PBEsol run on pyrochlore Y₂Zr₂O₇ finished: average volume per atom = 12.9 Å³/atom